crystal & space group & theory & remark & formation energy [eV/atom] \\
\hline
tetragonal yttrium niobate & I4$_1$/a & AM05 & doubtful: it includes the strain energy of another functional's geometry & -3.15 \\